Calculated properties

1. Ge–Se bond cleavage in GeH2(OH)-SeGeH3 (a cluster model of GeSe) by HCl in aqueous solution, microsolvated by 3 additional H2O, c(preassociated etchant) = 1 mol/L, associative path: ωB97M-V/SMD//B3LYP-D4 (remark: this method missed its lab check; the change with temperature is unreliable) Gibbs free energy barrier at 80 °C (largest rise from the reactants or any preceding minimum) 67.2 kJ mol⁻¹, log10 k (Eyring, per bond, k in s⁻¹, 80 °C, 1 M preassociated etchant) 2.9
2. gallium zinc oxide (amorphous, 1 Ga per 1 Zn), Zn atom (bonded to 4 O; 3.39 Å from the defect) at interstitial H (charge +1; as a hydroxyl; nearest metals Ga at 2.4 Å, Ga at 2.5 Å, Ga at 2.6 Å, Zn at 2.9 Å and Zn at 3.1 Å): r2SCAN (remark: not checked against measurements; a learned potential made the glass; includes a lasting rearrangement of the glass; without the cell's charged background, about 0.2 eV higher per unit of positive charge; with the core hole its sign may differ) initial-state zinc 1s core-electron binding energy minus its mean value in the film without defects -0.01 eV, Zn 1s BE shift (initial state only, same atom, defective minus pristine) -0.08 eV
3. Mn substituting for Mo at the (211) twin boundary in C11b MoSi2, energetically preferred site, 0.85 nm² of boundary area per solute atom: r2SCAN d_min(Mn-Si) at the Mn solute 2.44 Å, d_min(Mn-Mo) at the Mn solute 3.10 Å, Bader charge of the manganese solute 0.21 e, atomic magnetic moment of the Mn solute, Hirshfeld partitioning 1.48 μ_B, manganese solute atomic volume from Voronoi analysis 13.2 Å3
4. gallium zinc oxide (amorphous, 1 Ga per 2 Zn), Ga atom (bonded to 4 O; 3.38 Å from the defect) at an O vacancy holding two H (charge +2; as one H on metal and a hydroxyl; the missing O was bonded to 1 Ga and 3 Zn; nearest metals Zn at 1.7 Å, Zn at 2.0 Å, Zn at 2.9 Å, Ga at 3.0 Å and Zn at 3.1 Å): HSE06 on r2SCAN geometries (remark: such values missed their lab check; a learned potential made the glass; includes a lasting rearrangement of the glass) gallium-71 quadrupolar coupling C_Q 16.7 MHz
5. cubic BAs, H interstitial neighboring a Si substitutional on As, charge 0, Cs symmetry, local vibrational mode: the 7th highest of 9, in a phonon gap: r2SCAN (remark: its lab check passed, but had no case like this) harmonic frequency ω 425 cm^-1, wavenumber ν̃ in the harmonic approximation for ²H on the defect's H site 399 cm^-1, harmonic frequency with the defect's ²⁸Si replaced by ³⁰Si 425 cm^-1, mode frequency in the harmonic approximation with boron-10 substituted for one boron-11 atom 1.22 Å from the defect's hydrogen 437 cm^-1
6. elementary step NH3* + * → NH2* + H* on Ir(100): optB88-vdW//rev-vdW-DF2 (remark: the same calculation in rev-vdW-DF2 missed its lab check) reaction barrier measured from the adsorbed reactant 1.11 eV, TS energy vs. gas-phase reactant -0.25 eV
7. Al7BN8 (space group Cm), W interstitial, ordered phase of the alloy, optimal growth conditions for incorporation, W chemical potential 0 eV relative to its elemental reference: r2SCAN with HSE06 band edges (remark: a lower state may be missing; not checked against measurements) formation energy E_f of the defect with charge +2 for a Fermi level at the top of the valence band 0.67 eV, formation energy E_f of the defect with charge +1 for a Fermi level at the top of the valence band 2.46 eV, formation energy E_f of the defect with charge 0 for a Fermi level at the top of the valence band 4.85 eV, formation energy E_f of the defect with charge -1 for a Fermi level at the top of the valence band 9.35 eV, formation energy E_f of the defect with charge -2 for a Fermi level at the top of the valence band 14.13 eV, formation energy E_f of the defect with charge -3 for a Fermi level at the top of the valence band 19.37 eV
8. In(CH3)3·(CH3)3CNH2 adduct preceding gas-phase protolysis to In((CH3)3CNH)(CH3)2 and CH4, multiplicity: singlet: r2SCAN-D4//ωB97X-D3(BJ) (remark: not checked against measurements) ΔH(298 K) relative to separated reactants -74.0 kJ mol⁻¹
9. amorphous In-Ga-Zn oxide (In:Ga:Zn = 3:2:1), In atom (bonded to 5 O; to 6 O without the defect; 2.70 Å from the defect) at an O vacancy holding one H (charge -1; as H on metal; the missing O was bonded to 4 In; nearest metals In at 1.9 Å, In at 2.1 Å, In at 2.4 Å, In at 2.9 Å and Ga at 3.5 Å): HSE06 on r2SCAN geometries (remark: such values missed their lab check, which had only other elements; a learned potential made the glass; it may ionize in a larger cell; metals trap two of the electrons, and in HSE06 such forms are almost never as stable as charge +1) ¹¹⁵In quadrupolar coupling constant C_Q 451 MHz
10. indium zinc oxide (amorphous, 2 In per 1 Zn), In atom (bonded to 5 O at 2.10 to 2.19 Å), no defects, quench #3: r2SCAN (remark: such values missed their lab check, which had only other elements; a learned potential made the glass) ¹¹⁵In quadrupolar coupling constant C_Q -200 MHz, η (EFG) 0.51
11. interfacial S replacing Si in the CSL-matched interface of bcc Ta(110) with B20 CoSi(001), area per solute 1.15 nm², surface cell ratio 6:15, relative rotation 1°, residual Ta strain 2.7% / -3.2%: PBEsol (remark: the same calculation in r2SCAN missed its lab check; an idealized interface, with no sites tried inside the Ta; the interface was relaxed in a higher electronic state; the conductor would break within itself first) free-surface minus interface segregation energy per solute atom (Rice-Wang, negative = embrittling), with the solute on the Ta fracture surface -1.29 eV
12. polar orthorhombic (Pca21) HfO2 with Sr on 3.12% of the cation sites and Mo on 3.12% of the cation sites, stress-free, one quasi-random Hf30SrMoO64 cell, uniform polarization reversal with the polar and spacer layers swapping roles: LDA (remark: not checked against measurements) E_reversed − E_initial (dopants fixed in place) 0.8 meV per formula unit, spontaneous polarisation along c, taken as half the switched charge 56.2 μC cm⁻²
13. product complex of the gas-phase reaction Hf(N(CH3)2)3Cp + SiH(NH2)3 → HfH(N(CH3)2)3 + Si(NH2)3(cyclo[CHCHCHCHCH]), singlet; second reactant: a molecular model of a hydride on nitride; surface modeled: silicon nitride: PBE0-D3(BJ)//ωB97X-D3(BJ) (remark: not checked against measurements) ΔH(298 K) relative to separated reactants 63.2 kJ mol⁻¹
14. production of NiPr2⁻ plus BCl2 by dissociative attachment of a free electron to vapor-phase BCl2(NiPr2): r2SCAN-D4//ωB97X-D3(BJ) (remark: not checked against measurements) thermodynamic threshold energy at 0 K 4.13 eV
15. gaseous AsMe2(NHtBu), name: (tert-butylamino)dimethylarsine: binary-encounter-Bethe (BEB) theory on G0W0 levels//ωB97X-D3(BJ) (remark: not checked against measurements) electron-impact total ionization cross section (TICS) at 10 eV 0.456 Å², electron-impact total ionization cross section (TICS) at 12 eV 1.31 Å², electron-impact total ionization cross section (TICS) at 15 eV 3.87 Å², electron-impact total ionization cross section (TICS) at 20 eV 9.70 Å², electron-impact total ionization cross section (TICS) at 30 eV 17.9 Å², electron-impact total ionization cross section (TICS) at 50 eV 24.2 Å²
16. GaAl3P4 (space group P-43m), C on Al's site, an ordered alloy, with the pure elements as reservoirs: HSE06 (remark: not checked against measurements) formation energy for EF in the middle of the band gap 4.98 eV, most stable charge state with the Fermi level at midgap 1 e, formation energy E_f of the defect with charge +1 for a Fermi level at the top of the valence band 3.82 eV, formation energy E_f of the defect with charge 0 for a Fermi level at the top of the valence band 5.58 eV, formation energy E_f of the defect with charge -1 for a Fermi level at the top of the valence band 7.38 eV